| crystal | space group | functional | result |
|---|---|---|---|
| YPtAl3 | I4mm | DFT (r2SCAN) | field gradient Vzz (Y) 5.20 ×10²¹ V/m²; field gradient's asymmetry (Y) 0.00 |
| K5La4Si4O16F | I-4 | DFT (r2SCAN) | field gradient Vzz (La) 10.0 ×10²¹ V/m²; field gradient's asymmetry (La) 0.97; quadrupole coupling size (La) 50.0 MHz; highest NQR line (La) 9.63 MHz; field gradient Vzz (Si) 0.75 ×10²¹ V/m²; field gradient's asymmetry (Si) 0.29 |
| NiCu4Sn | Pmmn | DFT (r2SCAN) | field gradient Vzz (Ni) 3.66 ×10²¹ V/m²; field gradient's asymmetry (Ni) 0.25; quadrupole coupling size (Ni) 14.3 MHz; highest NQR line (Ni) 7.24 MHz; field gradient Vzz (Sn) -6.21 ×10²¹ V/m²; field gradient's asymmetry (Sn) 0.40 |
| ZrNb2Co | P21/m | DFT (r2SCAN) | field gradient Vzz (Zr) -3.33 ×10²¹ V/m²; field gradient's asymmetry (Zr) 0.44; quadrupole coupling size (Zr) 14.2 MHz; highest NQR line (Zr) 4.11 MHz; field gradient Vzz (Nb) 1.28 ×10²¹ V/m²; field gradient's asymmetry (Nb) 0.48 |
| SrCaPd2Ga2 | P-3m1 | DFT (r2SCAN) | field gradient Vzz (Ga) 12.1 ×10²¹ V/m²; field gradient's asymmetry (Ga) 0.00; quadrupole coupling size (Ga) 49.9 MHz; highest NQR line (Ga) 25.0 MHz |
| HgVBr3 | P-1 | r2SCAN+U+rVV10 | field gradient Vzz (V) -7.93 ×10²¹ V/m²; field gradient's asymmetry (V) 0.05; quadrupole coupling size (V) 9.97 MHz; highest NQR line (V) 2.14 MHz |
| Ca3Co4Sn4 | I-43m | DFT (r2SCAN) | field gradient Vzz (Ca) -4.50 ×10²¹ V/m²; field gradient's asymmetry (Ca) 0.00; quadrupole coupling size (Ca) 4.44 MHz; highest NQR line (Ca) 0.951 MHz; field gradient Vzz (Co) -0.70 ×10²¹ V/m²; field gradient's asymmetry (Co) 0.00 |
| V5Zn2Ga2 | C2/m | DFT (r2SCAN) | field gradient Vzz (Zn) -5.55 ×10²¹ V/m²; field gradient's asymmetry (Zn) 0.02; quadrupole coupling size (Zn) 16.4 MHz; highest NQR line (Zn) 4.91 MHz; field gradient Vzz (Ga) 2.81 ×10²¹ V/m²; field gradient's asymmetry (Ga) 0.05 |
| AgIBr | P-1 | r2SCAN+rVV10 | field gradient Vzz (Br) -14.6 ×10²¹ V/m²; field gradient's asymmetry (Br) 0.82; quadrupole coupling size (Br) 109 MHz; highest NQR line (Br) 60.5 MHz |
| Sr(AsF3)(AsF6)2 | P212121 | DFT (r2SCAN) | field gradient Vzz (Sr) -1.40 ×10²¹ V/m²; field gradient's asymmetry (Sr) 0.75; quadrupole coupling size (Sr) 10.3 MHz; highest NQR line (Sr) 1.64 MHz |
| MgMn3Rh3P4 | P-6m2 | DFT (r2SCAN) | field gradient Vzz (Mg) 0.01 ×10²¹ V/m²; field gradient Vzz (Mn) -4.44 ×10²¹ V/m²; field gradient's asymmetry (Mn) 0.26; quadrupole coupling size (Mn) 35.4 MHz; highest NQR line (Mn) 10.5 MHz; field gradient Vzz (Rh) 1.32 ×10²¹ V/m² |
| BaLuCuTe2Se | Cmcm | r2SCAN+rVV10 | field gradient Vzz (Ba) 1.29 ×10²¹ V/m²; field gradient's asymmetry (Ba) 0.13; quadrupole coupling size (Ba) 7.35 MHz; highest NQR line (Ba) 3.68 MHz; field gradient Vzz (Lu) -1.73 ×10²¹ V/m²; field gradient's asymmetry (Lu) 0.11 |